Task: estimate the HSE06 on r²SCAN geometries result for an In atom (with a share of the trapped electrons; neighbours O at 2.12, 2.14, 2.22, 2.31 and 2.52 Å; nearest metal Ga at 2.60 Å; 4.31 Å from the defect) at interstitial H (charge -1; as a hydroxyl; nearest metals Ga at 2.4 Å, In at 2.5 Å, Ga at 2.8 Å, Ga at 2.9 Å and In at 3.0 Å) in amorphous In-Ga-Zn oxide (In:Ga:Zn = 1:2:1) (remark: such values missed their lab check, which had only other elements; a learned potential made the glass; it may ionize in a larger cell; metals trap two of the electrons, and in HSE06 such forms are almost never as stable as charge +1; includes a lasting rearrangement of the glass).
Answer: ¹¹⁵In NQCC (C_Q) 342 MHz and electric-field-gradient (EFG) asymmetry η 0.60

Q: What does r²SCAN ΔSCF on r²SCAN+rVV10 geometries give for a Cl atom (in ClMoO2; bonded to Mo, and to Pd of the surface) of the adsorbed product of the step MoO2Cl2 → MoO2Cl* + Cl* on bare Pd(111) (coverage 0.95 per nm²) (remark: not checked against measurements; the product may have lower forms)?
A: The BE(Cl 2p3/2) + Φ(adsorbate-free surface) − BE(Cl 2p3/2, Cl bonded to Mo in MoO2Cl2 gas) is -2.84 eV, the Cl 2p3/2 BE shift, initial-state part (adsorbate-free surface WF added, reference: Cl bonded to Mo in gas-phase MoO2Cl2) is -0.12 eV and the core-hole screening part of the Cl 2p3/2 CLS relative to Cl bonded to Mo in an isolated MoO2Cl2 molecule, with the pre-adsorption surface work function added to the binding energy is -2.72 eV.

Task: estimate the ωB97M-V without VV10//ωB97X-D3(BJ) result for gaseous In(OH) (name: hydroxoindium) (remark: not checked against measurements).
Answer: rotationally averaged electronic polarisability in the static limit 7.32 Å^3

Task: estimate the ωB97M-V//r²SCAN+rVV10 result for the reaction [C4H7O2]* + Hf(NMe2)4 → NMe2* + [C4H7O2]Hf(NMe2)3 (Hf(NMe2)4 = tetrakis(dimethylamido)hafnium) at a full inhibitor layer of butanoic acid (bound by nPrCOOH + OH* → C4H7O2* + H2O; 3.4 per nm²), less one molecule per cell, on amorphous SiO2 with 4.1 OH per nm² (1.45 nm² cell) (remark: not checked against measurements; a higher saddle may lie on the way; an unconfirmed saddle; one patch of a glass that a learned potential made; the slab has a lower form).
Answer: ETS relative to the separated reactants 0.00 eV and reaction barrier from the adsorbed state 1.09 eV

Task: estimate the r²SCAN result for interstitial hydrogen in zinc-blende InP (space group #216) (q = +1) (remark: rough, as an atom is too loosely held to be harmonic).
Answer: smallest eigenvalue of the on-site force-constant matrix of H 0.5 eV/Å², on-site force constant of H along the intermediate principal axis 0.5 eV/Å² and on-site IFC of H (stiffest axis) 20.2 eV/Å²

Q: What does PBEsol + Landauer transport give for a (011) twin boundary containing interstitial F atoms in TiSi2 (Strukturbericht C54) (3.53 solute atoms nm⁻², cell setting with a shortest and c longest) (remark: the same calculation in r2SCAN missed its lab check on pure metals' clean boundaries)?
A: The RA_doped − RA_clean is 1.29 fΩ m², the RA is 2.07 fΩ m², the average electron reflection coefficient is 55.9 % and the conductance per area from the Landauer formula is 0.2700 ×10¹⁵ S/m².

Task: estimate the r²SCAN+rVV10 result for single Mn adatom on a free-standing pristine 1T-HfS2 monolayer (relaxed adsorption geometry).
Answer: Bader partial charge of manganese 1.01 e, Hirshfeld magnetic moment of Mn 3.95 μ_B, total spin moment M_tot 3 μ_B, shortest Mn–S distance d_min 2.26 Å and shortest Mn–Hf distance d_min 3.06 Å

Task: estimate the r²SCAN ΔSCF on r²SCAN+rVV10 geometries result for a C atom (bonded to H, C and N; 0.5 Å below the adsorbate-free surface's top heavy atom) of intact adsorbed imidazole on HfO2 (amorphous, 6.7 surface OH per nm²) (surface concentration Γ = 0.84 nm⁻²) (remark: not checked against measurements; one small patch, and a learned potential made the glass).
Answer: core-level C 1s binding-energy shift (relative to C bonded to H, C and N in gaseous imidazole, 1.37 and 1.37 Å from its heavy neighbours) -0.74 eV, initial-state part of the C 1s shift (relative to C bonded to H, C and N in gaseous imidazole, 1.37 and 1.37 Å from its heavy neighbours) 0.57 eV and final-state (screening) part of the C 1s shift (relative to C bonded to H, C and N in gaseous imidazole, 1.37 and 1.37 Å from its heavy neighbours) -1.31 eV

Q: What does PBEsol on rescaled r²SCAN geometries give for a suspended 0.42 nm diameter [110]-oriented nanowire of NbP (space group #109) (4 atoms per unit cell, composition Nb2P2, T = 300 K, transport along the wire axis) (remark: not checked against measurements; the relaxation wasn't fully converged)?
A: The ballistic Landauer conductance is 1.85 G₀, the ballistic conductance per unit cross-sectional area is 1.07 ×10¹⁵ S/m², the ballistic conductance per unit area normalised by its bulk value is 14.9, the CRTA conductivity divided by the bulk value at identical τ is 21.7 and the relative contribution of the majority spin channel to the total ballistic conductance is 54 %.

Q: What does ωB97M-V//ωB97X-D3(BJ) give for gaseous RuHF3⁺ (doublet, cation of: trifluorohydridoruthenium)?
A: The quartet–doublet electronic energy gap (EQ − ED) is 0.50 eV.

Task: estimate the transition-state theory on rev-vdW-DF2//r²SCAN+rVV10 result for the reaction MoO2Cl2 → MoO2Cl* + Cl* at a full inhibitor layer of HCOOH (bound by HCOOH → CHO2* + ½ H2; 5.6 per nm²) on TiN(100) (clean surface) (A = 1.78 nm², P = 10 Pa) (remark: not checked against measurements; from a constrained structure, not a true saddle; the inhibitors move aside, over an unknown barrier; with estimated vibrations).
Answer: log10 of the rate constant from the adsorbed state in s⁻¹ at 400 °C -4.1

Q: What does r²SCAN give for an O atom (neighbours Zn at 1.91 Å (which has 3 O), Zn at 1.97 Å (4 O), In at 2.15 Å (5 O), Zn at 2.19 Å (5 O)) in amorphous oxide with a metal composition of In:Ga:Zn = 2:1:1 (non-defective cell, melt-quench realization 7) (remark: not checked against measurements; a learned potential made the glass)?
A: The initial-state ΔBE(O 1s) vs. the O mean in the defect-free film is 0.26 eV.